Relaxed structures from a DFT study of interstitial Co in MgZnSe2 (P-4m2)

They can include metastable forms and reference structures, such as a clean host or a free molecule. Learned potentials proposed many of the starting structures, and made any amorphous part.

A periodic cell (CoMg24Se48Zn24, charge +1, atomic moments summing to 2 μB), relaxed in r2SCAN+rVV10:
97
Lattice="0 8.1612 11.6317 8.1612 -12.2419 0 8.1612 12.2419 0" pbc="T T T"
Mg 8.182 -8.145 0.009
Mg 4.091 -4.091 0.002
Mg 8.186 -4.088 0.009
Mg 4.089 -0.053 0.004
Mg 0.01 0.001 0.009
Mg 8.17 0 0.008
Mg 12.252 0.044 0.002
Mg 8.152 4.097 0.004
Mg 12.247 4.091 0
Mg 8.16 8.155 0.004
Mg 12.258 -3.912 0.124
Mg 4.09 3.918 0.132
Se 4.09 6.129 1.419
Se 8.171 -10.194 1.522
Se 8.161 -6.116 1.529
Se 4.091 -2.072 1.542
Se 8.176 -2.043 1.525
Se 8.163 2.049 1.518
Se 12.25 2.065 1.534
Se 8.18 6.126 1.523
Se 12.25 6.121 1.531
Se 8.169 10.197 1.523
Se 12.254 -1.93 1.616
Se 4.09 1.928 1.609
Zn 6.12 -6.116 2.917
Zn 10.21 -6.108 2.879
Zn 6.133 -2.058 2.911
Zn 10.179 -2.022 2.948
Zn 2.014 2.021 2.943
Zn 6.163 2.022 2.947
Zn 10.204 2.053 2.897
Zn 14.291 2.053 2.905
Zn 6.134 6.132 2.876
Zn 10.217 6.126 2.913
Zn 6.169 10.217 2.948
Zn 10.209 10.183 2.912
Se 6.138 -4.085 4.305
Se 10.216 -4.086 4.287
Se 2.046 -0.024 4.306
Se 6.135 -0.023 4.306
Se 10.202 0.028 4.306
Se 14.301 0.025 4.308
Se 2.068 4.098 4.27
Se 6.113 4.099 4.272
Se 10.208 4.083 4.291
Se 14.29 4.084 4.296
Se 6.129 8.151 4.287
Se 10.201 8.155 4.305
Mg 8.184 -8.121 5.79
Mg 8.178 -4.08 5.832
Mg 4.09 -0.012 5.829
Mg 8.166 -0.025 5.824
Mg 12.25 -0.015 5.806
Mg 4.089 4.091 5.826
Mg 8.156 4.12 5.792
Mg 12.247 4.112 5.802
Mg 4.091 8.153 5.817
Mg 8.163 8.155 5.835
Mg 12.25 8.173 5.814
Mg 8.176 12.215 5.825
Se 4.089 2.041 7.346
Se 12.25 2.049 7.344
Se 8.107 2.054 7.309
Se 12.252 6.128 7.338
Se 4.088 10.202 7.335
Se 8.23 14.297 7.308
Se 8.166 -6.121 7.364
Se 8.187 -2.041 7.374
Se 4.092 6.127 7.359
Se 8.182 6.116 7.37
Se 8.153 10.197 7.373
Se 12.25 10.194 7.363
Zn 10.09 2.055 8.629
Zn 6.245 14.298 8.63
Zn 6.13 -2.051 8.736
Zn 10.235 -2.035 8.73
Zn 2.051 6.132 8.735
Zn 6.131 6.128 8.737
Zn 10.235 6.121 8.723
Zn 14.275 6.124 8.717
Zn 6.104 10.203 8.729
Zn 10.209 10.19 8.735
Zn 6.099 2.043 8.757
Zn 10.238 14.286 8.755
Co 12.238 2.024 10.041
Se 6.144 -0.005 10.116
Se 10.284 0.05 10.12
Se 10.286 4.044 10.125
Se 14.224 4.048 10.12
Se 2.039 4.089 10.116
Se 6.146 4.087 10.12
Se 10.213 8.146 10.117
Se 14.292 8.145 10.115
Se 2.051 8.176 10.116
Se 6.127 8.174 10.117
Se 10.193 12.237 10.114
Se 6.053 12.292 10.117

A periodic cell (CoMg12Se24Zn12, charge +1, atomic moments summing to 1.9 μB), relaxed in r2SCAN+rVV10:
49
Lattice="-4.0806 -8.1612 -5.8158 4.0806 -8.1612 5.8158 -8.1612 4.0806 5.8158" pbc="T T T"
Zn -6.147 -6.105 -2.91
Se -6.116 -8.155 -1.552
Se -6.138 -4.06 -1.553
Se -2.039 -12.25 -1.508
Se -2.026 -8.151 -1.513
Se -2.02 -4.033 -1.499
Mg -4.088 -8.163 -0.011
Mg -8.153 -4.068 -0.006
Mg -4.129 -4.102 -0.027
Co -1.901 -2.036 0.207
Se -0.009 -14.25 1.547
Se -4.082 -10.188 1.513
Se 0.006 -10.197 1.521
Se -8.135 -6.123 1.5
Se -4.071 -6.119 1.499
Se 0.014 -6.144 1.537
Se -8.181 -2.014 1.515
Se -4.124 -2.029 1.488
Se 0.079 -2.032 1.517
Zn -6.101 -10.189 2.905
Zn -2.043 -10.185 2.885
Zn -6.097 -6.126 2.883
Zn -2.049 -6.109 2.887
Zn -10.21 -2.093 2.87
Zn -2.07 -2.027 2.917
Zn -10.041 -6.124 2.998
Zn -6.218 -2.044 2.957
Se -6.089 -12.237 4.264
Se 2.052 -8.199 4.322
Se -6.124 -8.149 4.274
Se -2.058 -8.147 4.255
Se -6.107 -4.088 4.268
Se -2.039 -4.067 4.255
Se -6.075 0.006 4.262
Mg -8.081 -12.16 5.8
Mg -8.143 -8.149 5.815
Mg -4.083 -8.14 5.787
Mg -0.058 -8.115 5.794
Mg -8.131 -4.087 5.813
Mg -4.066 -4.072 5.794
Mg -0.021 -4.055 5.81
Mg -8.074 -0.066 5.8
Mg -4.055 -0.025 5.816
Se -4.06 -6.11 7.319
Se 0.001 -6.1 7.321
Se -4.074 -2.059 7.353
Zn -6.099 -6.113 8.651
Zn -2.029 -6.11 8.699
Zn -6.109 -1.99 8.691

A periodic cell (CoMg24Se48Zn24, atomic moments summing to 1.1 μB), relaxed in r2SCAN+rVV10 with forces of up to 0.14 eV/Å left:
97
Lattice="0 8.1612 11.6317 8.1612 -12.2419 0 8.1612 12.2419 0" pbc="T T T"
Mg 4.057 -4.072 0.003
Mg 12.274 -4.065 0.028
Mg 4.059 -0.019 0.007
Mg 12.252 -0.007 0.01
Se 8.213 10.254 1.271
Se 8.153 -10.158 1.527
Se 8.16 -6.104 1.521
Se 8.161 -2.039 1.524
Se 4.078 2.037 1.507
Se 8.16 2.032 1.51
Se 12.229 2.058 1.503
Se 4.077 6.107 1.512
Se 8.158 6.113 1.504
Se 12.238 6.121 1.514
Se 4.059 -2.05 1.55
Se 12.276 -2.028 1.562
Zn 6.117 -6.092 2.892
Zn 10.203 -6.115 2.897
Zn 6.117 -2.046 2.895
Zn 10.208 -2.039 2.894
Zn 6.117 2 2.886
Zn 10.198 2.028 2.893
Zn 2.047 2.069 2.89
Zn 14.256 2.132 2.884
Zn 6.108 6.016 2.893
Zn 10.202 6.06 2.883
Zn 10.153 10.253 2.9
Zn 6.149 10.375 2.95
Co 8.036 8.913 3.152
Se 6.104 -4.071 4.291
Se 10.218 -4.078 4.284
Se 2.038 0.039 4.277
Se 6.121 -0.019 4.281
Se 10.185 -0.004 4.279
Se 14.242 0.147 4.308
Se 6.123 4.008 4.286
Se 2.041 4.097 4.283
Se 10.195 4.053 4.287
Se 14.279 4.137 4.289
Se 6.153 8.014 4.312
Se 10.149 8.095 4.286
Mg 8.162 -4.082 5.798
Mg 4.078 0.01 5.796
Mg 8.153 0.01 5.813
Mg 12.208 0.034 5.816
Mg 4.08 4.083 5.808
Mg 8.156 4.079 5.818
Mg 12.237 4.087 5.811
Mg 4.093 8.174 5.818
Mg 12.222 8.18 5.816
Mg 8.146 12.207 5.78
Mg 8.161 16.314 5.811
Mg 8.15 8.139 5.896
Se 8.161 -6.12 7.326
Se 8.16 -2.039 7.324
Se 4.092 2.039 7.326
Se 12.221 2.059 7.348
Se 4.085 6.126 7.333
Se 12.232 6.132 7.332
Se 4.102 10.222 7.319
Se 12.22 10.216 7.327
Se 8.159 14.262 7.319
Se 8.165 2.045 7.351
Se 8.167 6.087 7.384
Se 8.158 10.206 7.367
Zn 6.11 -2.03 8.694
Zn 10.214 -2.028 8.689
Zn 6.119 2.045 8.719
Zn 10.198 2.055 8.743
Zn 2.038 6.121 8.705
Zn 6.113 6.11 8.737
Zn 10.212 6.109 8.746
Zn 14.283 6.124 8.701
Zn 6.116 10.201 8.743
Zn 10.2 10.198 8.739
Zn 6.118 14.28 8.697
Zn 10.203 14.269 8.687
Se 6.12 -0.001 10.092
Se 10.195 -0.003 10.092
Se 2.064 4.061 10.058
Se 6.108 4.073 10.12
Se 10.223 4.082 10.141
Se 14.266 4.076 10.073
Se 2.056 8.179 10.065
Se 6.106 8.154 10.114
Se 10.211 8.155 10.115
Se 14.263 8.174 10.074
Se 10.2 12.247 10.094
Se 6.114 12.251 10.1
Mg 8.162 -3.945 11.543
Mg 8.173 16.282 11.54
Mg 8.157 0.029 11.617
Mg 8.158 4.092 11.626
Mg 8.158 8.153 11.621
Mg 4.07 12.238 11.614
Mg 8.16 12.223 11.608
Mg 12.238 12.253 11.609

A periodic cell (CoMg24Se48Zn24, atomic moments summing to 1.1 μB), relaxed in r2SCAN+rVV10:
97
Lattice="0 8.1612 11.6317 8.1612 -12.2419 0 8.1612 12.2419 0" pbc="T T T"
Mg 4.091 -4.079 0.006
Mg 8.176 -4.077 0.007
Mg 4.037 0 0.036
Se 8.018 -10.238 1.446
Se 8.163 -6.126 1.52
Se 4.079 -2.052 1.543
Se 8.167 -2.038 1.528
Se 12.199 -2.029 1.52
Se 8.197 2.042 1.514
Se 12.19 2.039 1.51
Se 4.192 2.083 1.495
Se 4.082 6.147 1.521
Se 8.163 6.138 1.507
Se 12.24 6.117 1.519
Se 8.103 10.236 1.536
Co 8.875 12.46 2.731
Zn 6.117 -6.122 2.897
Zn 10.203 -6.105 2.901
Zn 6.126 -2.047 2.906
Zn 10.185 -2.035 2.93
Zn 10.194 2.04 2.927
Zn 2.197 2.063 2.889
Zn 6.188 2.063 2.92
Zn 14.209 2.058 2.89
Zn 6.126 6.133 2.894
Zn 10.198 6.124 2.896
Zn 6.052 10.182 2.906
Zn 10.21 10.246 2.938
Se 6.11 -4.084 4.285
Se 10.189 -4.077 4.3
Se 6.174 0.005 4.28
Se 10.226 0.002 4.313
Se 14.317 -0.002 4.276
Se 2.056 4.089 4.263
Se 6.136 4.101 4.29
Se 10.188 4.088 4.29
Se 14.268 4.082 4.284
Se 6.111 8.16 4.296
Se 10.183 8.162 4.273
Se 10.277 12.143 4.549
Mg 8.145 -4.085 5.817
Mg 8.193 0 5.828
Mg 12.271 0.003 5.829
Mg 0.006 4.06 5.779
Mg 4.085 4.074 5.802
Mg 8.162 4.092 5.831
Mg 12.227 4.086 5.81
Mg 4.072 8.157 5.82
Mg 8.158 8.169 5.813
Mg 12.219 8.179 5.798
Mg 4.232 0.005 5.903
Mg 8.141 12.229 5.895
Se 8.156 -6.14 7.315
Se 8.158 -2.044 7.34
Se 8.164 2.045 7.347
Se 12.244 2.051 7.342
Se 4.089 6.11 7.329
Se 8.156 6.132 7.347
Se 12.226 6.13 7.32
Se 4.085 10.2 7.339
Se 4.101 2.065 7.371
Se 8.139 10.171 7.383
Se 12.258 10.182 7.368
Se 8.161 14.304 7.361
Zn 6.13 -2.045 8.744
Zn 10.2 -2.043 8.703
Zn 10.2 2.053 8.72
Zn 2.039 6.112 8.689
Zn 6.119 6.122 8.728
Zn 10.2 6.13 8.716
Zn 14.268 6.113 8.69
Zn 10.201 10.202 8.721
Zn 6.119 14.299 8.731
Zn 10.206 14.275 8.73
Zn 6.138 2.048 8.754
Zn 6.103 10.178 8.758
Se 6.137 -0.001 10.118
Se 10.222 -0.001 10.093
Se 2.056 4.089 10.105
Se 6.136 4.086 10.12
Se 10.206 4.091 10.104
Se 14.288 4.099 10.111
Se 2.045 8.149 10.073
Se 6.092 8.142 10.134
Se 14.249 8.14 10.072
Se 10.192 8.16 10.106
Se 10.212 12.24 10.106
Se 6.14 12.251 10.095
Mg 8.144 -4.106 11.551
Mg 8.196 0.002 11.617
Mg 12.243 4.1 11.623
Mg 8.152 8.157 11.628
Mg 12.232 8.165 11.624
Mg 8.17 12.249 11.628
Mg 12.251 12.239 11.628
Mg 4.107 12.283 11.615
Mg 8.181 16.344 11.619

A periodic cell (CoMg24Se48Zn24, atomic moments summing to 1.1 μB), relaxed in r2SCAN+rVV10:
97
Lattice="0 8.1612 11.6317 8.1612 -12.2419 0 8.1612 12.2419 0" pbc="T T T"
Mg 8.193 -8.157 0.006
Mg 4.085 -4.065 0.025
Mg 12.227 -4.084 0.004
Mg 4.082 0.017 0
Mg 12.232 0.006 0.017
Mg 12.283 4.085 0.017
Mg 8.181 8.18 0.03
Mg 8.16 12.25 0.015
Mg 4.067 4.078 0.073
Mg 8.31 4.088 0.089
Se 8.164 -10.191 1.532
Se 8.169 -6.118 1.53
Se 4.069 -2.019 1.538
Se 8.134 -2.037 1.502
Se 12.237 -2.043 1.529
Se 12.24 2.047 1.542
Se 12.251 6.126 1.539
Se 8.171 10.218 1.545
Se 4.05 2.024 1.566
Se 8.168 2.032 1.56
Se 4.072 6.14 1.551
Se 8.18 6.146 1.56
Zn 6.131 -6.122 2.917
Zn 10.197 -6.114 2.931
Zn 10.174 -2.058 2.876
Zn 6.114 -2.04 2.91
Zn 2.021 2.035 2.943
Zn 6.109 2.042 2.919
Zn 10.203 2.04 2.932
Zn 14.287 2.042 2.909
Zn 6.12 6.125 2.92
Zn 10.221 6.135 2.938
Zn 6.122 10.205 2.906
Zn 10.202 10.228 2.939
Se 6.123 -4.081 4.295
Se 10.204 -4.069 4.301
Se 6.1 -0.003 4.293
Se 10.145 -0.027 4.253
Se 14.286 0.003 4.281
Se 2.037 4.089 4.303
Se 6.117 4.088 4.294
Se 10.215 4.088 4.309
Se 14.306 4.079 4.297
Se 6.131 8.172 4.299
Se 10.219 8.176 4.306
Se 10.165 12.252 4.335
Mg 12.192 -0.015 5.716
Mg 8.16 -4.074 5.817
Mg 4.064 0.006 5.826
Mg 8.137 0.006 5.816
Mg 0.011 4.095 5.839
Mg 4.078 4.097 5.822
Mg 8.159 4.088 5.816
Mg 12.271 4.077 5.812
Mg 4.092 8.183 5.815
Mg 8.174 8.165 5.822
Mg 12.252 8.161 5.835
Mg 8.119 12.262 5.87
Se 8.132 -2.035 7.341
Se 8.104 2.046 7.337
Se 12.107 1.994 7.26
Se 4.086 2.053 7.342
Se 4.073 6.143 7.341
Se 8.162 6.123 7.346
Se 4.023 10.248 7.338
Se 8.163 -6.103 7.355
Se 12.248 6.109 7.353
Se 8.184 10.197 7.352
Se 12.247 10.206 7.354
Se 8.204 14.316 7.375
Co 4.92 12.446 8.455
Zn 10.148 -2.055 8.726
Zn 6.112 -2.026 8.74
Zn 6.096 2.049 8.742
Zn 10.133 2.052 8.699
Zn 2.041 6.126 8.736
Zn 6.117 6.124 8.723
Zn 10.2 6.119 8.73
Zn 14.289 6.167 8.731
Zn 6.155 10.235 8.732
Zn 10.214 10.195 8.741
Zn 10.235 14.304 8.74
Zn 6.23 14.368 8.854
Se 6.151 0.011 10.12
Se 10.237 0.002 10.094
Se 2.05 4.095 10.126
Se 6.109 4.089 10.112
Se 10.195 4.073 10.104
Se 14.294 4.154 10.146
Se 2.033 8.166 10.116
Se 6.102 8.172 10.078
Se 10.197 8.157 10.118
Se 14.277 8.188 10.127
Se 10.257 12.25 10.106
Se 6.205 12.14 10.358
Mg 8.152 4.078 11.627
Mg 8.135 8.182 11.619

A periodic cell (CoMg12Se24Zn12, charge +2, net moment 3 μB), relaxed in HSE06:
49
Lattice="-4.0806 -8.1612 -5.8158 4.0806 -8.1612 5.8158 -8.1612 4.0806 5.8158" pbc="T T T"
Co -4.031 -8.166 -2.929
Zn -6.236 -5.992 -2.932
Se -6.053 -8.165 -1.57
Se -2.03 -8.164 -1.551
Se -2.025 -12.295 -1.528
Se -6.099 -4.056 -1.512
Se -2.016 -4.031 -1.509
Mg -8.148 -4.067 -0.013
Mg -4.063 -4.09 -0.005
Mg -4.051 -8.159 0.151
Se 0.028 -14.315 1.526
Se -4.056 -10.239 1.522
Se 0.002 -10.243 1.507
Se -8.082 -6.119 1.484
Se -4.061 -6.088 1.537
Se 0.009 -6.082 1.499
Se -8.103 -2.027 1.489
Se -4.095 -2.035 1.479
Se 0.028 -2.015 1.521
Zn -6.1 -10.207 2.886
Zn -2.028 -10.192 2.903
Zn -10.037 -6.256 2.889
Zn -6.081 -6.127 2.935
Zn -2.018 -6.135 2.901
Zn -2.15 -2.178 2.881
Zn -6.097 -2.045 2.913
Zn -10.044 -1.903 2.897
Se 2.022 -8.163 4.234
Se -6.065 -12.248 4.253
Se -6.084 -8.182 4.276
Se -2.021 -8.163 4.266
Se -6.139 -4.078 4.286
Se -2.038 -4.113 4.3
Se -6.046 0.018 4.262
Mg -8.12 -8.117 5.735
Mg -8.091 -0.049 5.723
Mg 0.009 -8.166 5.771
Mg -4.044 -8.144 5.786
Mg -4.094 -4.098 5.8
Mg 0.006 -4.076 5.793
Mg -4.087 -0.019 5.847
Mg -8.078 -4.085 5.893
Se -4.066 -6.126 7.313
Se -0.01 -6.128 7.282
Se -4.044 -2.058 7.309
Zn -6.095 -6.113 8.67
Zn -2.036 -6.111 8.68
Zn -6.089 -2.059 8.661
Mg -4.067 -4.083 11.437

A periodic cell (CoMg12Se24Zn12, charge +1, net moment 2 μB), relaxed in HSE06 with forces of up to 0.15 eV/Å left:
49
Lattice="-4.0806 -8.1612 -5.8158 4.0806 -8.1612 5.8158 -8.1612 4.0806 5.8158" pbc="T T T"
Co -3.753 -8.167 -2.888
Zn -6.19 -6.056 -2.948
Se -6.057 -8.165 -1.599
Se -2.025 -12.262 -1.527
Se -6.124 -4.076 -1.528
Se -2.023 -4.063 -1.512
Se -1.923 -8.17 -1.445
Mg -8.112 -8.167 -0.023
Mg -8.169 -4.073 -0.017
Mg -4.084 -4.089 -0.02
Mg -4.062 -8.166 0.066
Se -0.016 -14.278 1.492
Se -4.072 -10.224 1.508
Se 0.01 -10.24 1.527
Se -8.125 -6.123 1.488
Se -4.073 -6.107 1.51
Se 0.019 -6.089 1.518
Se -8.147 -2.037 1.504
Se -4.102 -2.038 1.474
Se -0.011 -2.047 1.48
Zn -6.111 -10.213 2.889
Zn -2.044 -10.204 2.898
Zn -10.125 -6.211 2.875
Zn -6.1 -6.126 2.907
Zn -2.035 -6.131 2.89
Zn -2.104 -2.107 2.857
Zn -10.135 -1.956 2.896
Zn -6.111 -2.04 2.897
Se 2.025 -8.156 4.247
Se -6.112 -12.246 4.273
Se -6.093 -8.173 4.269
Se -2.038 -8.165 4.263
Se -6.087 -4.081 4.274
Se -2.026 -4.091 4.268
Se -6.06 0.008 4.264
Mg -4.062 -8.157 5.797
Mg -0.003 -8.16 5.773
Mg -8.122 -8.132 5.76
Mg -4.051 -4.09 5.799
Mg 0.004 -4.075 5.787
Mg -8.1 -0.034 5.751
Mg -8.002 -4.087 5.914
Se -4.073 -6.126 7.317
Se -0.017 -6.122 7.287
Se -4.052 -2.039 7.303
Zn -6.098 -6.127 8.704
Zn -2.039 -6.114 8.694
Zn -6.086 -2.036 8.688
Mg -4.098 -4.078 11.535

A periodic cell (CoMg12Se24Zn12, net moment 1 μB), relaxed in HSE06 with forces of up to 0.19 eV/Å left:
49
Lattice="-4.0806 -8.1612 -5.8158 4.0806 -8.1612 5.8158 -8.1612 4.0806 5.8158" pbc="T T T"
Co -3.367 -7.911 -3.16
Zn -6.252 -6.088 -2.939
Se -2.054 -12.233 -1.564
Se -6.069 -8.166 -1.566
Se -6.162 -4.097 -1.502
Se -1.995 -4.116 -1.541
Se -2.004 -8.341 -1.282
Mg -4.067 -4.115 -0.058
Mg -8.109 -8.157 -0.009
Mg -8.209 -4.06 0.041
Mg -4.111 -8.193 0.09
Se -0.235 -14.282 1.397
Se 0.012 -10.267 1.53
Se -8.127 -6.125 1.514
Se -4.079 -6.108 1.515
Se 0.019 -6.108 1.494
Se -4.038 -2.066 1.464
Se -7.98 -1.969 1.452
Se -0.008 -2.013 1.5
Se -4.104 -10.249 1.552
Zn -9.997 -2.023 2.831
Zn -6.138 -10.223 2.925
Zn -2.04 -10.237 2.902
Zn -10.158 -6.096 2.907
Zn -6.101 -6.12 2.912
Zn -2.026 -6.122 2.872
Zn -2.047 -2.068 2.878
Zn -6.026 -2.021 2.903
Se -2.015 -8.163 4.237
Se 2.005 -8.183 4.228
Se -6.129 -12.264 4.289
Se -6.106 -8.167 4.287
Se -6.083 -4.071 4.284
Se -2.026 -4.089 4.277
Se -6.072 0.008 4.299
Mg -8.17 -8.154 5.749
Mg 0.002 -8.174 5.783
Mg -4.036 -8.114 5.761
Mg -4.052 -4.072 5.809
Mg 0.013 -4.084 5.798
Mg -8.122 -0.001 5.788
Mg -8.042 -4.122 5.882
Se -4.095 -6.113 7.314
Se -0.089 -6.136 7.291
Se -4.071 -2.032 7.323
Zn -6.115 -6.167 8.717
Zn -2.076 -6.128 8.709
Zn -6.114 -2.032 8.711
Mg -4.126 -4.082 11.54

A periodic cell (CoMg12Se24Zn12, charge -1, net moment 2 μB), relaxed in HSE06 with forces of up to 0.13 eV/Å left:
49
Lattice="-4.0806 -8.1612 -5.8158 4.0806 -8.1612 5.8158 -8.1612 4.0806 5.8158" pbc="T T T"
Zn -6.17 -6.039 -2.868
Zn -2.092 -10.008 -2.778
Se -2.093 -4.166 -1.655
Se -2.039 -12.138 -1.537
Se -6.089 -8.123 -1.514
Se -6.119 -4.008 -1.473
Se -2.063 -8.061 -1.304
Mg -0.145 -4.079 -0.129
Mg -4.051 -12.197 0.024
Mg -0.036 -12.151 0.047
Mg -8.104 -8.187 0.008
Mg -3.985 -4.024 -0.048
Mg -0.082 -16.174 0.094
Mg -4.117 -8.116 0.106
Mg 0.018 -8.096 0.068
Mg -8.07 -3.871 0.125
Co -10.145 -5.314 0.691
Se -0.143 -2.09 1.441
Se -7.988 -6.161 1.478
Se 0.019 -6.026 1.527
Se -4.06 -2.007 1.537
Se -0.113 -14.133 1.563
Se -4.11 -10.189 1.592
Se 0.012 -10.125 1.567
Se -4.067 -6.034 1.562
Se -8.056 -1.866 1.623
Zn -10.203 -3.26 2.039
Zn -2.025 -10.156 2.932
Zn -2.008 -6.06 2.91
Zn 2.028 -6.04 2.931
Zn -6.134 -10.198 2.99
Zn 2.019 -10.225 3.039
Zn -6.042 -6.085 3.008
Zn -6.053 -1.965 2.952
Zn -2.067 -2.006 2.953
Se -6.12 -12.346 4.28
Se -2.035 -8.096 4.3
Se 2.037 -8.085 4.29
Se -6.111 -4.025 4.344
Se -2.031 -4.04 4.344
Se -6.128 -8.15 4.364
Se -6.101 0.061 4.37
Mg -4.057 -8.107 5.85
Mg 0.014 -8.139 5.815
Mg -4.074 -4.052 5.858
Se -4.142 -6.078 7.349
Se -0.018 -6.1 7.324
Se -4.067 -2.027 7.388
Zn -2.076 -6.157 8.647

A periodic cell (CoMg12Se24Zn12, charge +3, net moment 4 μB), relaxed in HSE06:
49
Lattice="-4.0806 -8.1612 -5.8158 4.0806 -8.1612 5.8158 -8.1612 4.0806 5.8158" pbc="T T T"
Zn -2.051 -10.209 -2.885
Zn -6.291 -6.145 -2.769
Zn -2.009 -6.133 -2.726
Se -2.061 -12.243 -1.526
Se -6.08 -8.193 -1.548
Se -2.031 -8.193 -1.5
Se -6.022 -4.084 -1.549
Se -1.997 -4.069 -1.505
Mg -0.12 -12.121 0.017
Mg -8.089 -8.187 0.002
Mg -4.075 -8.165 0.008
Mg -7.985 -4.206 0.013
Mg -4.017 -4.132 0.023
Mg 0.006 -4.112 0.045
Mg -0.111 -0.154 0
Mg -0.032 -8.138 0.06
Se 0.125 -14.305 1.451
Se -4.037 -10.197 1.529
Se 0.019 -6.12 1.544
Se 0.017 -2.083 1.547
Se -8.217 -2.032 1.457
Se -4.063 -2.048 1.48
Se 0.016 -10.177 1.552
Se -8.146 -6.18 1.572
Se -4.035 -6.157 1.551
Zn -6.099 -10.201 2.754
Zn -6.073 -5.893 2.766
Zn -2.02 -10.173 2.918
Zn 2.022 -10.201 2.946
Zn -1.988 -6.099 2.935
Zn 2.034 -6.113 2.917
Zn -2.035 -2.077 2.891
Zn -5.867 -2.036 3.058
Se 2.033 -8.152 4.279
Se -2.002 -8.15 4.29
Se -6.148 -4.069 4.347
Se -2.061 -4.073 4.295
Se -6.101 0.006 4.341
Se -6.085 -12.15 4.398
Se -6.088 -8.26 4.407
Co -6.097 -10.199 5.839
Mg 0.021 -8.155 5.801
Mg -3.921 -7.996 5.85
Mg -4.051 -4.049 5.826
Mg -0.025 -4.03 5.779
Se 0.028 -6.081 7.303
Se -4.08 -6.041 7.406
Se -4.09 -2.032 7.357
Zn -2.001 -6.324 8.583

A periodic cell (CoMg12Se24Zn12, charge -3), relaxed in HSE06 with forces of up to 0.12 eV/Å left:
49
Lattice="-4.0806 -8.1612 -5.8158 4.0806 -8.1612 5.8158 -8.1612 4.0806 5.8158" pbc="T T T"
Zn -6.282 -6.223 -2.83
Se -2.008 -8.051 -1.614
Se -2.015 -4.123 -1.621
Se -1.956 -12.248 -1.473
Se -6.207 -4.111 -1.529
Se -6.111 -8.226 -1.393
Mg -4.067 -4.035 -0.123
Mg -8.389 -3.677 -0.077
Mg -3.955 -8.169 0
Mg -0.02 -4.2 -0.022
Mg -0.296 -0.287 0.011
Mg -3.987 -12.254 0.073
Mg -8.066 -8.136 0.273
Se -0.361 -14.554 1.396
Se -0.045 -10.314 1.435
Se -4.005 -6.031 1.429
Se -8.176 -5.86 1.39
Se -0.004 -6.218 1.536
Se -3.831 -2.046 1.512
Se -4.121 -10.195 1.569
Se 0.08 -2.232 1.607
Se -7.549 -2.032 1.686
Zn -10.009 -1.605 2.166
Zn -6.124 -5.695 2.695
Zn -2.038 -10.224 2.876
Zn -2.05 -6.2 2.96
Zn -10.069 -6.079 2.977
Zn -1.89 -2.109 3.013
Zn -5.695 -1.979 3.135
Zn -5.761 -10.059 3.564
Se -6.2 -7.634 4.039
Se 1.839 -8.221 4.206
Se -2.22 -8.23 4.333
Se -6.437 -12.526 4.372
Se -1.99 -4.157 4.396
Se -5.956 -3.989 4.46
Se -5.992 0.016 4.497
Mg -8.174 -4.158 5.741
Co -6.509 -10.547 5.809
Mg -4.568 -8.629 5.754
Mg -7.878 -8.38 5.79
Mg -0.144 -8.179 5.811
Mg -3.976 -4.119 6.04
Se -4.163 -6.36 7.228
Se -0.15 -6.163 7.386
Se -3.929 -2.056 7.528
Zn -6.167 -6.166 8.626
Zn -2.258 -6.307 8.72
Zn -6.062 -2.027 8.721

A periodic cell (CoMg12Se24Zn12, charge -2, net moment 1 μB), relaxed in HSE06 with forces of up to 0.12 eV/Å left:
49
Lattice="-4.0806 -8.1612 -5.8158 4.0806 -8.1612 5.8158 -8.1612 4.0806 5.8158" pbc="T T T"
Zn -6.187 -6.002 -2.865
Zn -2.038 -10.078 -2.672
Se -2.138 -4.194 -1.688
Se -6.078 -8.124 -1.547
Se -6.183 -3.985 -1.45
Se -2.025 -12.204 -1.446
Se -2.048 -8.04 -1.226
Mg -0.176 -4.102 -0.174
Mg -4.02 -4.016 -0.06
Mg -8.109 -8.169 -0.041
Mg 0.046 -16.185 0.098
Mg -4.064 -12.195 0.053
Mg 0.003 -12.17 0.086
Mg -4.132 -8.065 0.107
Mg 0.037 -8.079 0.097
Mg -8.23 -3.923 0.111
Co -10.176 -5.407 0.929
Se -0.186 -2.105 1.317
Se -7.908 -6.155 1.377
Se 0.042 -6.005 1.541
Se -4.045 -2.006 1.53
Se -0.136 -14.141 1.584
Se -4.105 -10.153 1.573
Se 0.022 -10.121 1.58
Se -4.055 -6.001 1.586
Se -8.047 -1.878 1.586
Zn -10.218 -3.314 2.089
Zn -2.029 -10.158 2.934
Zn 2.049 -6.053 2.948
Zn -1.993 -6.041 2.912
Zn -2 -1.994 2.897
Zn -6.057 -1.945 2.908
Zn -6.137 -10.208 2.969
Zn -6.086 -6.064 2.98
Zn 2.025 -10.223 3.06
Se -6.141 -12.32 4.227
Se -6.123 -8.143 4.347
Se -2.011 -8.084 4.296
Se 2.092 -8.088 4.309
Se -6.117 -4.004 4.334
Se -2.023 -4.015 4.344
Se -6.121 0.063 4.343
Mg -4.047 -8.118 5.835
Mg 0.05 -8.141 5.809
Mg -4.08 -4.037 5.844
Se -4.162 -6.076 7.325
Se -0.039 -6.109 7.326
Se -4.076 -2.001 7.359
Zn -2.102 -6.139 8.643
